Calculated properties

AlH<sub>3</sub>/Rh(111) adsorption system by detailed balance with unit sticking on r2SCAN+rVV10//rev-vdW-DF2 (remark: the same calculation in rev-vdW-DF2 missed its lab check on binding energies; the slab's lower magnetic state isn't used) -> log10(k<sub>des</sub>/s⁻¹) at 200 °C -28.4, log10(k<sub>des</sub>/s⁻¹) at 300 °C -20.7, log10(k<sub>des</sub>/s⁻¹) at 400 °C -15.3
Σ5 (001) twist grain boundary in fcc Al by PBEsol + Landauer transport (remark: the same calculation in r2SCAN missed its lab check) -> resistance-area product 0.223 fΩ m², average electron reflection coefficient 25.6 %, Landauer conductance divided by cross-sectional area 1.147 ×10¹⁵ S/m²
a-In-Ga-O (cation ratio In:Ga = 3:1), O atom (bonded to 3 In; 3.35 Å from the defect) at an O vacancy holding one H (charge -1; as H on metal; the missing O was bonded to 3 In and 1 Ga; nearest metals Ga at 1.6 Å, In at 2.3 Å, In at 2.6 Å, In at 3.0 Å and In at 3.6 Å) by LAK on r2SCAN geometries (remark: such values missed their lab check; a learned potential made the glass; it may ionize in a larger cell; metals trap two of the electrons, and in HSE06 such forms are almost never as stable as charge +1) -> ¹⁷O NMR quadrupolar coupling parameter C_Q 3.61 MHz
SiOCH model surface of methylated a-SiO<sub>2</sub> (2.8 Si-CH<sub>3</sub>/nm², 1.4 OH/nm²), reaction OH* + MeSO3H → O3SMe* + H2O (MeSO3H = methanesulfonic acid), 1.45 nm² cell by HSE06-D3(BJ)//r2SCAN+rVV10 (remark: not checked against measurements; one patch of a glass that a learned potential made; the slab may have a lower form) -> energy change of reaction from isolated reactants to adsorbed products -0.71 eV, ΔE<sub>rxn</sub> (separated reactants → separated products) -0.32 eV, energy required to desorb the gaseous product 0.40 eV
polar orthorhombic (Pca21) ZrO2 with Y on 6.25% of the cation sites, Sc on 6.25% of the cation sites and compensating vacancies on 3.12% of the O sites, stress-free, one quasi-random Zr28Y2Sc2O62 cell, uniform polarization reversal with oxygen crossing the cation planes, through Pbcm by r2SCAN (remark: the same calculation in r2SCAN+rVV10 missed its lab check; a more distorted form of the stress-free polar phase is lower; real films switch at far lower fields) -> intrinsic switching field from the maximum slope of the energy path, forward 17.9 MV/cm, backward-switching intrinsic E<sub>c</sub>, from the steepest gradient of the energy–polarization path 17.9 MV/cm
reaction Ta(N(CH3)2)3(NH)* → Ta(N(CH3)2)3* + NH* on N-terminated ε-TaN(10-11) by r2SCAN+rVV10//rev-vdW-DF2 (remark: this method puts whole depositions too far uphill) -> energy of reaction with all species adsorbed separately 0.15 eV
interstitial H in a non-crystalline In-Ga-Zn mixed oxide (In:Ga:Zn = 2:1:3 by moles of metal), 162-atom sample no. 4 by HSE06 (relaxed in HSE06) + transition-state theory with r2SCAN prefactors (remark: a learned potential made the glass; the activation energy is too high, to judge by measurements) -> log₁₀(D / cm² s⁻¹) in charge state +1 at 100 °C -18.0, log₁₀(D / cm² s⁻¹) in charge state +1 at 200 °C -14.5, log₁₀(D / cm² s⁻¹) in charge state +1 at 300 °C -12.2, log₁₀(D / cm² s⁻¹) in charge state +1 at 400 °C -10.6
wurtzite AlN with Mg on 8.33% of the cation sites and Zr on 8.33% of the cation sites, (0001) film at +2% biaxial strain, one quasi-random Al40Mg4Zr4N48 cell by r2SCAN (remark: not checked against measurements) -> unit-cell dimension a 3.242 Å, lattice constant c 4.932 Å
4H-SiC:Sb (P63mc, [Sb] = 3.0×10²¹ cm⁻³, 6.25% of Si sites), periodic array of neutral dopants, site beside 4 C (quasi-cubic), at the undoped r2SCAN lattice, site symmetry 3m by r2SCAN (remark: not checked against measurements; another form is close in energy, and other methods may prefer it) -> mean NN distance d<sub>NN</sub> of Sb 2.044 Å, shortest Sb nearest-neighbor distance 2.041 Å, maximum nearest-neighbor (NN) distance d<sub>max</sub> of Sb 2.053 Å, Sb offset from the regular lattice position 0.03 Å, mean undoped-host bond length at the substitution site 1.885 Å, direction-averaged linear strain of the lattice at zero stress 1.020 %
interstitial hydrogen in amorphous InGaZnO<sub>4</sub> by HISS (remark: a learned potential made the glass; not checked against measurements) -> intersite standard deviation of the (+1/-1) level position (hydride centres only in the -1 state) 0.21 eV
Si(001)-2x1:Cl, reaction PH3(g) + Cl* → PH2* + HCl(g) (exchange with a surface group; the two bonds swap partners) at a surface Ge atom next to Ge, 2.36 nm² cell by RPBE//r2SCAN+rVV10 (remark: not checked against measurements) -> E<sub>a</sub> (relative to the adsorbed state) 1.42 eV, TS energy vs. separated reactants 1.48 eV, reverse activation energy from an intermediate 0.13 eV
loss of one O atom from adsorbed CH<sub>3</sub>C(O)CHC(O)O to the Cu(111) surface, leaving CH<sub>3</sub>C(O)CHCO* and O* by harmonic transition-state theory on RPBE//rev-vdW-DF2 -> log10(k<sub>f</sub>/s⁻¹) at 200 °C 4.8, log10(k<sub>f</sub>/s⁻¹) at 300 °C 6.4, log10(k<sub>f</sub>/s⁻¹) at 400 °C 7.5, log10 of the reverse rate coefficient in s⁻¹ per surface site at 300 °C, for unit coverages of the reacting species 12.6
one excess Sn atom in hydrogenated a-SiCN at 39 at.% H, charge +1, Fermi level at mid-gap, mean over cells' lowest sites by HSE06 on r2SCAN geometries (remark: not checked against measurements; the glass is a bond-switching model) -> incorporation energy relative to an isolated Sn atom -0.49 eV
clean Ge(100)-p(2×2) surface with asymmetric dimers, O atom (bonded to Mo) of intact adsorbed MoO2Cl2, coverage 0.78 per nm² by r2SCAN ΔSCF on r2SCAN+rVV10 geometries (remark: not checked against measurements; less sure, as electrons probably drifted into a level that the hole pulls down) -> ΔE<sub>B</sub>(O 1s) relative to Mo-bonded O in MoO<sub>2</sub>Cl<sub>2</sub> gas -2.71 eV, screening contribution to the O 1s binding energy shift with respect to O bound to Mo in gaseous MoO<sub>2</sub>Cl<sub>2</sub> -2.56 eV
Ru/o-Hf<sub>0.5</sub>Zr<sub>0.5</sub>O<sub>2</sub>/Ru stack in short circuit ((111)-oriented Pca2_1 film, (0001)-oriented metal), 6 cation planes thick, ordered alloy, hcp Ru strained to fit the film, abrupt single-domain model, polarization counted from cubic fluorite, with 1/2 O removed and 1/2 N added for each outermost cation at its top interface by RPBE on r2SCAN+rVV10 geometries (remark: not checked against measurements; such voltages were far off in lab checks, mostly with the wrong sign) -> V<sub>built</sub>-in (top-electrode minus bottom-electrode electron barrier, zero electric displacement) -0.22 V
substitutional phosphorus impurity on a host site 0.7 Å below the stepped (211) face of iridium by rev-vdW-DF2 -> P height above the topmost atoms of the clean surface -0.88 Å, Δr(P) relative to the lattice site 0.34 Å, d<sub>min</sub>(P–Ir) 2.39 Å, Bader charge of the phosphorus atom 0.20 e, largest host-lattice atomic displacement u<sub>max</sub> 0.51 Å